DFT-PBEsol run on tetragonal Mg2CoRhNi4C2 in I4/mmm finished: density of states within about 0.4 eV of the Fermi level = 0.608 states/eV per atom, shear modulus (Hill average) = 87.33 GPa, Young's modulus (Hill average) = 229.1 GPa, highest zone-centre vibration of the computed cell = 797.0 cm⁻¹, energy of mixing from MgCoNi2C and MgRhNi2C in the P4/mmm structure = 3.257 meV/atom
DFT (r2SCAN) run on In2GaPAs2 in P3m1, (11-20) surface, 6.3 Å film finished: electron affinity = 4.50 eV